Q: What does r2SCAN give for Nb substituting for Cu in SrCuO2 [Cmcm] (1 in 8)?
A: The density of states N(E) averaged over approximately EF ± 0.4 eV is 0.240 states/eV per atom.

Q: What does r2SCAN+SOC give for the neutral Au vacancy (9-fold site) in BaAu3Si [I4mm, #107] (25-atom simulation cell)?
A: The density of states N(E) averaged over approximately EF ± 0.4 eV is 0.374 states/eV per atom.

Task: estimate the rVV10 result for a Sb atom occupying a Ni lattice site in NiSe [R-3m, #166] (on 1 of 14 sublattice sites).
Answer: density of states N(E) averaged over approximately EF ± 0.4 eV 0.849 states/eV per atom

Q: What does vdW-DF3-opt1 give for neutral antisite Ni on the Sb sublattice (5-fold site) in Ni3Sn2Sb2 [P1, #1] (35-atom simulation cell)?
A: The density of states N(E) averaged over approximately EF ± 0.4 eV is 0.499 states/eV per atom.